Computed values

Calculations on a Zn atom (bonded to 4 O; to 5 O without the defect; 3.63 Å from the defect) at interstitial H (charge -1; as H on metal; nearest metals Zn at 1.6 Å, Zn at 1.7 Å, Ga at 2.7 Å, In at 2.9 Å and In at 3.3 Å) in melt-quenched amorphous InGaZnO4 (quench rate 3 K/ps) with DFT-r2SCAN (remark: not checked against measurements; a learned potential made the glass; usually not the lowest form at this charge; without the cell's charged background, about 0.2 eV higher per unit of positive charge; with the core hole its sign may differ) yield an initial-state Zn 1s binding-energy shift (relative to its element's mean in the defect-free film) of -0.36 eV and an initial-state Zn 1s binding-energy shift (relative to the same atom without the defect) of -0.18 eV.